At the HSE06 level, LaVNO (P4/mmm) shows a ΔEf of -1.78 eV/atom.